The etch step (*Ge)GeF3 + HF(g) + NH3(g) → *GeH + GeF4(g) + NH3(g) (HF breaking the last Ge-Ge back bond, with NH3 as the proton's relay; once the site has reacted with 2 HF) on hydrogen-terminated germanium (111) with one Ge-H bond per top-layer atom (periodic slab with a lateral area of 1.25 nm²) was studied in r²SCAN+rVV10 (remark: may include the relief of strain in an etched pit), where its zero-point vibrational energy (ZPVE) correction to the reaction energy, with reactants and products at infinite separation equals 0.00 eV.